DFT results

At the BLYP level, Hf substituting for Al in Pt3Al (P4/mbm) (1 in 8) (remark: doubtful: it includes the strain energy of another functional's geometry) shows a substitutional energy of -0.57 eV.
At the DFT (r2SCAN) level, Sb substituting for Te in Sr2TeI2 (P-3m1) (1 in 7) (remark: doubtful: it includes the strain energy of another functional's geometry) shows a substitutional energy of 2.83 eV.
According to DFT-PBEsol, As substituting for Sn (AsSn) (10-fold site) in AgPd₂Sn₄ (R-3m) (1-in-16 replacement) has a substitutional energy of 0.39 eV.
According to BEEF-vdW, Au substituting for Pt (12-fold site) in Ti5Pt3 (P-4m2) (1 in 12) (remark: doubtful: it includes the strain energy of another functional's geometry) has a substitutional energy of 1.31 eV.
At the PET-OMAD-S (machine-learned potential) level, Si substituting for Al (SiAl) (site 2 of 5) in Al₅As₈Ga₃ (Pm) (1-in-10 replacement) shows a substitutional energy of 0.94 eV.
At the DFT (r2SCAN) level, Te substituting for Ca (TeCa) in CaF₂ (Fm-3m) (1-in-8 replacement) shows a substitutional energy of 10.33 eV.
At the DFT (r2SCAN) level, Cl substituting for Br (ClBr) in Br₄CuGa (I-4) (1-in-20 replacement) shows a substitutional energy of -0.30 eV.
According to MACE-MPA-0 (machine-learned potential), C substituting for O (next to 2 Ga and 1 Ta) in wolframite-type GaTaO4 (P2/c) (1 in 16) has a substitutional energy of 7.71 eV.
At the MACE-MPA-0 (machine-learned potential) level, Sb substituting for Sn (SbSn) in Ba₂SnZn (P2₁/m) (1-in-8 replacement) (remark: doubtful: it relaxed to a cell whose proportions differ from the given one's by over 8%) shows a substitutional energy of -0.89 eV.
According to hybrid DFT (HSE06), Cd substituting for Ga (CdGa) in Ca₂GaInN₂ (P4mm) (1-in-4 replacement) (remark: doubtful) has a substitutional energy of 1.17 eV.
According to DFT-PBEsol, Cl substituting for F (ClF) in Cs₃F₃O₃Te (R3) (1-in-9 replacement) has a substitutional energy of 1.95 eV.
According to SevenNet-0 (machine-learned potential), Cr substituting for Al (CrAl) in Cr3Si-type AlNb₃ (1-in-16 replacement) has a substitutional energy of 1.38 eV.
At the DFT-PBEsol level, Sn substituting for In (SnIn) in FIn₂NSr₆ (Fm-3m) (1-in-8 replacement) shows a substitutional energy of -1.09 eV.
At the BEEF-vdW level, Ni substituting for Mg (NiMg) (site 1 of 2) in Mg₃O₂Sc₉ (P-3m1) (1-in-6 replacement) (remark: doubtful: it includes the strain energy of another functional's geometry) shows a substitutional energy of -0.07 eV.
According to hybrid DFT (HSE06), Cd substituting for Sn (CdSn) in Ga₂SnY₅ (Fmmm) (1-in-4 replacement) has a substitutional energy of 1.66 eV.
According to DFT-PBEsol, Br substituting for O (BrO) in rhombohedral GaLaO₃ (R-3c) (1-in-18 replacement) has a substitutional energy of 5.92 eV.
At the DFT-PBEsol level, Ir substituting for Cd (IrCd) in zincblende CdS (F-43m) (1-in-16 replacement) shows a substitutional energy of 3.51 eV.
At the DFT-PBEsol level, Si substituting for Mg (Si_Mg) in Mg₂O₄V (Fd-3m) (1-in-8 replacement) shows a substitutional energy of 1.57 eV.
According to DFT (LDA), Bi substituting for Sn in SnGe9 (I-4m2) (1 in 5) has a substitutional energy of 1.06 eV.
At the DFT (LDA) level, vanadium substituting for Mo (next to 6 Se) in Mo₃NbSe₄Te₄ (P3m1) (1-in-9 replacement) (remark: doubtful: it includes the strain energy of another functional's geometry) shows a substitutional energy of -0.06 eV.
According to DFT (r2SCAN), Eu substituting for Sr in SrCuAl2 (R-3m) (1 in 8) (remark: doubtful) has a substitutional energy of -0.31 eV.
At the DFT-PBEsol level, Sn substituting for As (site 2 of 6) in In6AlAs6Sb (Cm) (1 in 18) shows a substitutional energy of 1.21 eV.
At the DFT (r2SCAN) level, P substituting for Se (PSe) in Al₂GeSe (I-42d) (1-in-10 replacement) shows a substitutional energy of 1.15 eV.
According to PET-OMat-S+D3(BJ) (machine-learned potential), Ga substituting for Pt (GaPt) (site 1 of 2) in Pt₃Se₈Sn (C2/m) (1-in-6 replacement) has a substitutional energy of 0.07 eV.